DFT results

We ran r2SCAN on r2SCAN+rVV10 geometries on a C atom (in C9H21O3Ti; bonded to H, O and 2 C; one of 3 alike) of the adsorbed product of the step N-H* + Ti(OiPr)4 → N-Ti(OiPr)3* + iPrOH on TiN(111) with NH adsorbed at 100% of the lattice positions that the next N atoms would occupy (surface concentration Γ = 1.08 nm⁻²) (remark: an idealized termination; the product may have lower forms; the hole is probably overscreened in this small cell) and found that its Bader atomic charge q(C) in the core-hole final state, hole charge counted is -0.53 e and its Bader electrons gained by the adsorbate upon core-hole creation (overestimates the charge transfer) is 0.64. We ran r2SCAN+rVV10 on 6-layer MoS<sub>2</sub> in AbA BcB CaC BcB AbA BcB stacking (sites labeled bottom to top, uppercase for anions and lowercase for cations) (remark: not checked against measurements) and found that its E<sub>VBM</sub>(Γ) − E<sub>vac</sub> (top side) is -5.489 eV, its layer 1 contribution to the VBM (layers counted from the bottom) is 3 %, its layer 2 contribution to the VBM (layers counted from the bottom) is 21 %, its layer 3 contribution to the VBM (layers counted from the bottom) is 40 %, its layer 4 contribution to the VBM (layers counted from the bottom) is 27 % and its layer 5 contribution to the VBM (layers counted from the bottom) is 8 %.